DFT results

With a mean-field microkinetic model on r2SCAN+rVV10//rev-vdW-DF2 (worse than guessing on published processes), we obtain for the (EtCp)Rh(COD)/NH<sub>3</sub>/H<sub>2</sub> thermal ALD process for Rh on Rh(111) (doses: 10 Pa for 2 s then 100 Pa for 10 s then 100 Pa for 10 s, with 5 s purges, cod: 1,5-cyclooctadiene) (remark: this model missed its lab check; the model has no sink for the precursor's carbon, so any that stays limits growth; the slab's lower magnetic state isn't used; no growth of Rh, with solid C favoured; that may be false, as this functional puts deposition too far uphill; not yet steady) a net Rh growth per cycle (200 °C) of 0.0060 atoms/nm².

Calculations on thermal ALD of RhSi on Si-terminated MnP-type RhSi(011) (axes b < a < c) from Rh(acac)(CO)2, then SiHCl3, then H2 (doses: 10 Pa for 2 s then 100 Pa for 10 s then 100 Pa for 10 s, with 5 s purges, acac: acetylacetonate) with a mean-field microkinetic model on r2SCAN+rVV10//rev-vdW-DF2 (worse than guessing on published processes) (remark: this model missed its lab check; growth from the precursor alone may be false; the precursor already loosens a ligand as it lands; the model has no sink for the precursor's carbon, so any that stays limits growth; some by-products' volatility is assumed; no growth of RhSi, with solid SiO2 favoured; that may be false, as this functional puts deposition too far uphill; not yet steady) yield a net Rh growth per cycle (200 °C) of 0.010 atoms/nm², a net Si growth per cycle (200 °C) of 0.010 atoms/nm², a net Rh growth per cycle (300 °C) of 0.0086 atoms/nm² and a net Si growth per cycle (300 °C) of 0.0052 atoms/nm².